When the gas-phase reaction MoOF4 + B(OH)(OSiH3)2 → MoO(OB(OSiH3)2)F3 + HF (second reactant: a molecular model of boron's hydroxyl; surface modeled: silica) is calculated with PW6B95-D3(BJ)//ωB97X-D3(BJ) (remark: not checked against measurements), the ΔH‡(298 K) relative to separated reactants on the singlet surface is 29.8 kJ mol⁻¹. We ran PW6B95-D3(BJ)//ωB97X-D3(BJ) on the gas-phase abstraction Ga(CH3)3 + H → Ga(CH2)(CH3)2 + H2 (remark: the same calculation in ωB97M-V missed its lab check on activation energies) and found that its activation enthalpy at 298 K relative to the separated reactants on the doublet surface is 22.6 kJ mol⁻¹.